{"formula": "hafnium germanate", "sg": "No. 125", "case": "(100)-oriented surface, film thickness 12.7 Å", "xc": "HSE06", "valence band maximum below the vacuum level [eV]": 8.6}
{"formula": "cobalt phosphoselenide", "sg": "No. 14", "case": "(100)-oriented surface, film thickness 11.1 Å", "xc": "r2SCAN+rVV10", "valence band maximum below the vacuum level [eV]": 5.1}
{"formula": "RuInO4", "sg": "No. 13", "case": "(001)-oriented surface, film thickness 7.8 Å", "xc": "HSE06", "remark": "not the ground state", "valence band maximum below the vacuum level [eV]": 6.7}
{"formula": "ordered InSe0.75S0.25", "case": "two-dimensional crystal", "xc": "vdW-DF-C09", "remark": "doubtful", "valence band maximum below the vacuum level [eV]": 6.2}
{"formula": "InSbTe3", "sg": "No. 62", "case": "two-dimensional crystal, 1L", "xc": "LDA", "valence band maximum below the vacuum level [eV]": 5.1}
{"formula": "Cd3O2Cl2", "sg": "No. 14", "case": "(001)-oriented surface, film thickness 8.9 Å", "xc": "HSE06", "valence band maximum below the vacuum level [eV]": 7.3}
{"formula": "UO2Br", "case": "two-dimensional crystal", "xc": "r²SCAN", "valence band maximum below the vacuum level [eV]": 6.1}
{"formula": "Ga6PAs5", "sg": "No. 5", "case": "(100)-oriented surface, film thickness 11.9 Å", "xc": "r²SCAN", "valence band maximum below the vacuum level [eV]": 5.2}